| Crystal | Space group | Case | Theory | Remark | Result |
|---|---|---|---|---|---|
| CrB-type strontium monogermanide | - | Ca_Sr, site fraction 1/16 | PBEsol | - | mean density of states in a window of roughly ±0.4 eV centred on EF 0.418 states/eV per atom |
| heterogenite-3R (HCoO₂) | - | (10-10) surface plane, 4.1 Å thick | r2SCAN | - | surface energy γ 2.43 J/m^2 |
| Ti₄NbNi₃Ge₄ | Pm | Au_Ni (3-fold site), site fraction 1/6 | vdW-DF-cx | doubtful: it includes the strain energy of another functional's geometry | substitution energy E_sub 0.53 eV |
| Sc₆As₂SeS | Pm | - | HSE06 | doubtful: it includes the strain energy of another functional's geometry | formation energy referenced to the P21/m phases of Sc₃AsSe and Sc₃AsS 4.491 meV/atom |
| scheelite-type neodymium(III) arsenate | - | (001) surface plane, 5.7 Å thick | N12-SX | - | ionization potential (IP) 7.20 eV |
| PbSnSe₂ | R-3m | (11-20) surface plane, 4.3 Å thick | optB88-vdW | - | conduction band minimum below the vacuum level 3.56 eV |
| Zr₄TaNb₃N₈ | Amm2 | neutral V_N (next to 1 Nb, 1 Ta and 4 Zr), supercell of 32 atoms | HSE06 | - | mean density of states in a window of roughly ±0.4 eV centred on EF 0.318 states/eV per atom |
| Zn₂WMoN₄ | P-6m2 | - | PBEsol | - | c33 482.6 GPa; c44 59.32 GPa; Voigt-Reuss-Hill Poisson ratio ν_VRH 0.319; aggregate compressional wave velocity VP 6.598 km/s; polycrystalline transverse sound velocity 3.401 km/s; Debye temperature (elastic) 531.8 K |